First-principles data

1. tetragonal sodium mercury oxide Na<sub>2</sub>HgO<sub>2</sub> (I4/mmm): HSE06@PBE calculated lowest direct bandgap 3.279 eV
2. tetragonal cadmium tin oxide CdSnO<sub>2</sub> (P4mm), at 3 GPa: r²SCAN+D3(BJ) calculated lowest direct bandgap 1.328 eV
3. orthorhombic tungsten molybdenum selenide W<sub>3</sub>MoSe<sub>8</sub> (Pmm2), +4.5% biaxial strain in (010), no Poisson relaxation: GFN1-xTB (tight binding) calculated lowest direct bandgap 1.137 eV
4. SrPbO2 (R-3m), at 4 GPa: r²SCAN calculated lowest direct bandgap 2.032 eV